Computed values

Compound  System  Functional  Remark  Result
wurtzite ZnO(10-10) hydroxylated to 3.0 terminal and 3.0 bridging OH plus 3.0 adsorbed H2O per nm²  surface O atom (bonded to H and Zn, and to Mg of the adsorbate; 0.1 Å above the adsorbate-free surface's top heavy atom) beside the adsorbed product of the step O-H* + MgCp2 → O-Mg(C5H5)* + CpH, adsorbed at an areal density of 0.75/nm²  PBEsol ΔSCF on r2SCAN+rVV10 geometries  its lab check passed, but had no case like this; the product may have lower forms  BE(O 1s) relative to E_vac of the surface prior to adsorption (single-line experimental calibration) 536.00 eV; O 1s binding energy shift relative to the substrate peak 0.95 eV
clean Ir(111)  O atom (bonded to W, and to Ir of the surface) of intact adsorbed WOCl4, adsorbed at an areal density of 0.98/nm²  RPBE ΔSCF on r2SCAN+rVV10 geometries  its lab check passed, but had no case like this; partly dissociated, with a bond stretched by over 18%; at best metastable, as a reacted form is lower  O 1s core-level binding energy relative to E_F (calibrated against one experimental peak) 530.29 eV
α-cristobalite SiO2(101) surface with 4.9 single silanol groups per nm²  surface O atom (bonded to H and Si, and to Hf of the adsorbate; level with the adsorbate-free surface's top heavy atom) beside the adsorbed product of the step O-Hf(OEt)3* → O-HfH(OEt)2* + MeCH=O (earlier: Hf(OEt)4 monomer binds at O-H and loses OEt as EtOH), adsorbed at an areal density of 0.61/nm²  r2SCAN ΔSCF on r2SCAN+rVV10 geometries  its lab check passed, but had no case like this; the product may have lower forms  BE(O 1s) relative to E_vac of the surface prior to adsorption (single-line experimental calibration) 539.25 eV; O 1s binding energy shift relative to the substrate peak 1.28 eV; O 1s core-level shift excluding final-state screening, relative to the same line of the substrate 1.06 eV; relaxation contribution to the O 1s chemical shift with respect to the substrate peak 0.22 eV
OH-terminated β-Ga2O3(010) with 5.8 terminal and 5.8 bridging hydroxyls per nm²  surface O atom (bonded to 2 H and Ga; donating an H bond to O; 0.1 Å below the adsorbate-free surface's top heavy atom) beside reacted acetylacetone (enol) (split into C5H7O2 (on Ga) and H (on O)), adsorbed at an areal density of 0.73/nm²  HSE06 ΔSCF on r2SCAN+rVV10 geometries  its lab check passed, but had no case like this; other products may be lower  BE(O 1s) relative to E_vac of the surface prior to adsorption (single-line experimental calibration) 538.78 eV; O 1s binding energy shift relative to the substrate peak 3.02 eV